Computed values

compound, space group, method, remark, result
tungsten(110) (Im-3m)/orthorhombic IrGe(101) junction, -, r²SCAN+rVV10, -, work of separation per unit area 4.75 J/m2; shortest nearest-neighbour distance across the interface 2.53 Å; work function difference (W minus IrGe) -0.200 eV
cubic LuPd(110) deposited on hexagonal aluminum nitride (10-10), -, r²SCAN+rVV10 with HSE06 band edges, this method failed a lab check: a barrier's change between two metals on one substrate, electron barrier height 2.58 eV; hole barrier height 3.06 eV
interface of InSb0.1875As0.8125 with In0.1875Al0.8125As0.5Sb0.5 (substrate: In0.75Al0.25As(001)), -, HSE06+SOC, -, conduction-band offset (In0.1875Al0.8125As0.5Sb0.5 minus InSb0.1875As0.8125) 1.13 eV; valence-band offset (InSb0.1875As0.8125 minus In0.1875Al0.8125As0.5Sb0.5) 0.313 eV; calculated Eg(InAs0.8125Sb0.1875) 0.111 eV; calculated Eg(In0.1875Al0.8125As0.5Sb0.5) 1.55 eV
hexagonal holmium(0001)/cubic strontium sulfide (100) junction, -, r²SCAN+rVV10, this method failed a lab check: work of separation, work of separation per unit area 1.06 J/m2
tin selenide (100) (Pnma) covered by cubic indium phosphide (110), -, r²SCAN+rVV10 with HSE06 band edges, -, valence-band offset (InP minus SnSe) -0.220 eV; conduction-band offset (InP minus SnSe) 0.179 eV
interface of cadmium selenide with Mg0.625Cd0.375Se (substrate: Zn0.125Cd0.875Se(001)), -, HSE06+SOC, -, conduction-band offset (Mg0.625Cd0.375Se minus CdSe) 0.735 eV; valence-band offset (CdSe minus Mg0.625Cd0.375Se) 0.427 eV; calculated Eg(CdSe) 1.37 eV; calculated Eg(Cd0.375Mg0.625Se) 2.54 eV
cubic zinc selenide (110)/cubic sodium telluride (110) junction, -, r²SCAN+rVV10, -, work of separation per unit area 0.430 J/m2; shortest nearest-neighbour distance across the interface 2.66 Å; interface dipole (ID) 1.14 eV
intermetallic LaCo11Al2, I-42m, r2SCAN, -, mean atomic volume 13 A^3/atom